Crystal  Space group  System  Theory  Result
InGa3S2Te4  P1  -  PBEsol  formation energy -0.4 eV per atom
intermetallic BaPt2Cu4  I4/mmm  -  r²SCAN  formation energy -0.2 eV per atom
Ru4GeSi3  R3  pressure: 8 GPa  HSE06  calculated smallest direct gap 0.823 eV
LaIrPt  Imma  -  HSE06  formation energy -1.0 eV per atom